DFT results

With DFT-r2SCAN, we obtain for an Ag_In center in bixbyite In₂O₃ (In site in a shell of 6 O, mean radius 2.18 Å, charge states +1 and 0 with net moments of 1 μB and 0 μB respectively, the 0 state being metastable) (remark: a lower electronic state was found; such barriers missed their lab check, and real ones can be far lower) a Marcus activation energy for electron capture by the defect in charge state +1 of 0.01 eV.